## bismuth octaborate [P-1, no. 2], holes
HSE06 with spin–orbit coupling results
highest power factor over relaxation time (300 K): 3.3 ×10¹⁰ W/(m K² s)
highest power factor over relaxation time (600 K): 6.1 ×10¹⁰ W/(m K² s)
highest power factor over relaxation time (900 K): 9.0 ×10¹⁰ W/(m K² s)

## ZrFe10Si2 [Immm]
r2SCAN with spin–orbit coupling results
magnetic anisotropy constant: 0.17 MJ/m³
magnetic anisotropy energy: 0.018 meV per magnetic atom
magnetic anisotropy field: 0.26 T
magnetic hardness parameter: 0.28
bound on the energy product: 295 kJ/m³